transition-state theory on r2SCAN+rVV10 predicts that MoCl5 adsorbed on aminated m-HfO2(001) (3.8 μ-NH2 and 3.8 μ-OH per nm²) (1.06 nm² surface unit cell) (remark: not checked against measurements; the adsorbed molecule has a nearly broken bond; the slab has a lower form) has an Arrhenius E_des for intact molecular desorption at 250 °C of 1.85 eV, a log10 of the attempt frequency for molecular desorption in s⁻¹ at 250 °C of 18.6, a lg(k_des/s⁻¹), molecular desorption, T = 150 °C of -3.5, a lg(k_des/s⁻¹), molecular desorption, T = 250 °C of 0.8, a lg(k_des/s⁻¹), molecular desorption, T = 350 °C of 3.6 and a lg(k_des/s⁻¹), molecular desorption, T = 450 °C of 5.6.